According to rev-vdW-DF2, the reaction (CH3)3CNH2* → CH3C(CH2)(CH3)NH2* + H* on Rh(111) precovered with 2.5 Me-amd per nm² (1.57 nm² cell, Me-amd: N,N'-dimethylacetamidinate) has a C-H separation at the saddle point for the dissociating bond of 1.53 angstrom, a magnitude of the TS imaginary frequency with the slab atoms held fixed of 916 cm^-1, a q_ads(TS), net Bader charge of 0.08 e and a ZPE difference between transition state and initial state of -0.15 eV.